Simulation summary

* (Ca, Ti)-codoped w-Al₀.₆₇Sc₀.₃₃N with Ca on 4.17% and Ti on 4.17% of cation sites, stress-free, one quasi-random Al28Sc16Ti2Ca2N48 cell, uniform polarization reversal through the layered hexagonal structure: DFT (LDA) (remark: not checked against measurements) energy of the switched state referenced to the as-built state, dopants staying on the same sites 14.0 meV per formula unit, spontaneous polarization Ps (half the switched charge along c) 103.0 μC cm⁻²